Within PET-OMat-S (machine-learned potential), KGeP (R3m, rhombohedral) is found to have a C44 of 18.60 GPa, a ν_VRH of 0.219, a longitudinal wave velocity of the polycrystalline aggregate of 4.585 km/s, a S-wave velocity of the polycrystalline material of 2.751 km/s and an elastic Debye temperature θ_D of 305.8 K.
Mg3TeSe2 (Immm, orthorhombic) ((010) biaxial strain, ε = -1%) was studied in WC, where its V/N equals 22.3 Å^3/atom.
Within WC, Ta2RuCo3 (R-3m, rhombohedral) is found to have an electronic density of states near the Fermi level (within about 0.2 eV) of 1.502 states/eV per atom.
C8H8O2Te2 (P-1, triclinic) (at 3 GPa) was studied in r²SCAN+D3(BJ), where its electronic density of states near the Fermi level (within about 0.4 eV) equals 0.087 states/eV per atom.